- bare Si(100), with buckled dimers (p(2×2)), band of the bend of CH bonded to two C and Hf (the 5th highest in wavenumber of 6 such; 2 modes per cell) at the reacting site after the step HfCp(NMe2)3 → Hf(C5H5)(NMe2)2* + NMe2*, 1.2 nm² cell: GGA-PBEsol (remark: the product may have lower forms) harmonic wavenumber (intensity-weighted mean) 903 cm-1
- (101)-oriented alpha-cristobalite SiO2 with 4.9 Q3 Si-OH surface sites per nm², band of the antisymmetric deformation of CH3 bonded to N (12 modes per cell) at the reacting site after the step O-H* + Mo(NMe2)4 → O-Mo(NMe2)3* + HNMe2, slab model with a cell area of 1.6 nm²: r2SCAN+rVV10 (remark: such values missed their lab check in r2SCAN+rVV10; the product may have lower forms) harmonic wavenumber (intensity-weighted mean) 1475 cm-1, harmonic wavenumber with D in place of H 1061 cm-1
- HfO2 (Pca21), Si on Hf's site, charge -1, C1 symmetry, local vibrational mode: the only one, mainly a stretch of O-Si: PBEsol at r2SCAN's lattice (remark: its lab check passed, but had no case like this; may lie within the host's longitudinal optical band) harmonic wavenumber 773 cm-1
- bare Ru(0001), band of the wag of CH2 bonded to N and Ru (mixed with the rock of CH3 bonded to N; one mode per cell) at the reacting site after the step NMe2* → MeN=CH2* + H* (earlier: NMe2 is adsorbed alone), 1.0 nm² cell: GGA-PBEsol (remark: such values missed their lab check in r2SCAN+rVV10; the product may have lower forms) harmonic wavenumber 1016 cm-1
- bare molybdenum (110) substrate, band of the C-H stretch of CH3 bonded to C (the lower in wavenumber of 2 such; 2 modes per cell) at the reacting site after the step SiH3(NiPr2) → SiH3* + NiPr2*, slab model with a cell area of 1.1 nm²: r2SCAN+rVV10 (remark: such values missed their lab check in r2SCAN+rVV10; the product may have lower forms) harmonic wavenumber (intensity-weighted mean) 2921 cm-1, anharmonic wavenumber (Morse estimate) 2774 cm-1, harmonic wavenumber with D in place of H 2117 cm-1
- β-Si3N4(10-10) with 4.5 NH2 and 4.5 NH per nm², gain peak (mostly the scissor of NH2 bonded to Si) in the infrared difference spectrum (after less before, reacting groups only, field normal to the surface, 20 cm-1 line width) of the step N-H* + SiMe3(NMe2) → N-SiMe3* + HNMe2, 1.3 nm² cell: r2SCAN+rVV10 (remark: such values missed their lab check in r2SCAN+rVV10; the product may have lower forms) harmonic wavenumber 1607 cm-1
- amorphous InGaZnO4 with 6.9 OH per nm², band of the symmetric Al-C stretch of CH3 bonded to Al (mixed with the rock of CH3 bonded to Al; one mode per cell) at the reacting site after the step O-H* + AlMe3 → O-AlMe2* + CH4, 1.2 nm² cell: rev-vdW-DF2 (remark: such values missed their lab check in r2SCAN+rVV10; one small patch, and a learned potential made the glass; the product may have lower forms) harmonic wavenumber 574 cm-1